Computed values

Crystal & Symmetry & System & Theory & Remark & Result \\
\hline
Ag3 Au1 Cd2 Ge2 S4 Se4 & C2, No. 5 & - & DFT-HSE06 & - & average volume per atom 25 Å^3/atom \\
Ga2Al4P5As & P3m1 & -3% biaxial strain in the (0001) plane & DD-RSH-CAM & - & calculated bandgap 1.7 eV \\
Ba1 Mo1 Se3 & P6₃/mmc, No. 194 & - & DFT-PBEsol & - & spin polarisation in the vicinity of the Fermi level 59.89 %; maximum local spin moment 0.955 μB \\
Cr2Cu4Al5In3 & C2 & - & PBEsol+DMFT & - & largest long-lived d-shell local moment in the paramagnetic state 2.917 μB; instantaneous d-shell moment (maximum over sites) 3.267 μB \\
Ag3 Au3 Cu1 In3 & P3m1, No. 156 & - & PET-OMat-S (machine-learned potential) & - & minimum optical phonon frequency ω_min at the Γ point (imaginary modes negative) 27.45 cm⁻¹ \\
AlB2-type tungsten diboride & - & - & DFT-r2SCAN & - & stiffness matrix element C13 267.2 GPa; stiffness matrix element C33 395.9 GPa; stiffness matrix element C44 148.9 GPa; Voigt-Reuss-Hill Poisson ratio ν_VRH 0.291; longitudinal sound velocity v_l (polycrystalline) 6.524 km/s; S-wave velocity of the polycrystalline material 3.542 km/s \\
Al1 Mo1 Nb2 & Pm3̄m, No. 221 & - & DFT-HSE06 & - & density of states N(E) averaged over approximately E_F ± 0.4 eV 0.579 states/eV per atom \\
H6 Hg1 Mn1 & C2/m, No. 12 & - & DFT-HSE06 & - & maximum local spin moment 3.299 μB \\
MgTi2O4 & Fd-3m & +2.4% uniaxial strain along [111], other dimensions held & BEEF-vdW & - & density of states N(E) averaged over approximately E_F ± 0.4 eV 0.656 states/eV per atom \\
Ga8 Hf1 Mn3 & P3m1, No. 156 & - & BLYP & - & density of states N(E) averaged over approximately E_F ± 0.4 eV 0.496 states/eV per atom; spin polarisation in the vicinity of the Fermi level -9.43 %; maximum local spin moment 3.598 μB \\
ordered SnTe₀.₂₅S₁.₇₅ & P3m1, No. 156 & -1.5% biaxial strain in the (0001) plane & DFT (LDA) & - & calculated lowest direct band-gap energy E_dir 0.647 eV \\
C₃H₅AuClN & P2₁/m, No. 11 & at 8 GPa & rVV10 & doubtful: the cell isn't fully relaxed & electron effective mass m* 1.61 m₀ \\